| Formula | Symmetry | Theory | Remark | Formation energy from the elements [eV per atom] | experimental value |
|---|---|---|---|---|---|
| ordered In₀.₄Ga₀.₂Al₀.₄P | I4̄m2, tetragonal | PET-MAD-S 1.6 (machine-learned potential) | - | -0.53 | - |
| ordered Sc₀.₄In₀.₂Al₀.₄N | R3̄m, rhombohedral | PET-OMAD-S (machine-learned potential) | - | -1.28 | - |
| KOSbSr₂ | P4/mmm, tetragonal | MACE-MPA-0 (machine-learned potential) | - | -1.55 | - |
| KH2I | Pmmn | PBEsol | - | -0.79 | - |
| NbCu₂Al intermetallic | P6₃/mmc, hexagonal | PBEsol | - | -0.11 | - |
| MnCo₂In intermetallic | Fm3̄m, cubic | LDA | - | 0.10 | - |
| AlB₂P₂Sb | P3m1, trigonal | PET-OMat-S (machine-learned potential) | - | 0.00 | - |
| Mn₂ZnGaGe₂ (manganese zinc gallium germanide) | Cmcm, orthorhombic | r2SCAN | - | -0.09 | - |
| CaYPd₄In₂ intermetallic | P6̄m2, hexagonal | PBEsol | - | -0.75 | - |
| CrAgSe₄ (chromium silver selenide) | P2/m, monoclinic | r2SCAN | - | -0.34 | - |
| Be₃Cd₂STe₄ | Cm, monoclinic | HSE06 | - | -0.53 | - |
| ordered Mg₀.₄Zn₀.₆Se₀.₂Te₀.₈ | R3m, rhombohedral | PBEsol | - | -0.63 | - |
| Rb₂AuBr (rubidium gold bromide) | Cmcm, orthorhombic | r2SCAN | - | -1.19 | - |
| BrClPb₃S₂ | Cm, monoclinic | LDA | doubtful: it includes the strain energy of another functional's geometry | -0.84 | - |
| MoSi5C6 | P3m1 | PBEsol | - | -0.08 | - |
| NaCa2AgBr6 | R3 | r²SCAN+D3(BJ)-ATM | doubtful: it includes the strain energy of another functional's geometry | -1.99 | - |
| LaCuZn₂ intermetallic | R3m, rhombohedral | vdW-DF-C09 | - | -0.22 | - |
| Ti₄V₂C₃ (titanium vanadium carbide) | P31m, trigonal | HSE06 | - | -0.67 | - |
| AsCaMgSbSr | Cmc2₁, orthorhombic | r2SCAN | - | -1.21 | - |
| In4AlSb2P3 | Cm | BEEF-vdW | - | -0.18 | - |
| IrSSi | P2₁/c, monoclinic | LDA | doubtful: it includes the strain energy of another functional's geometry | -0.79 | - |
| R-niobia | - | LDA | doubtful: it includes the strain energy of another functional's geometry | -3.04 | Nb2O5 (phase not stated): formation enthalpy -1940 kJ/mol (298 K) |
| ordered Cs₀.₅K₀.₂₅Rb₀.₂₅AuSe | Imm2, orthorhombic | PBEsol | - | -0.69 | - |
| Cd₃Pt₄Al intermetallic | I4/mmm, tetragonal | BEEF-vdW | - | -0.46 | - |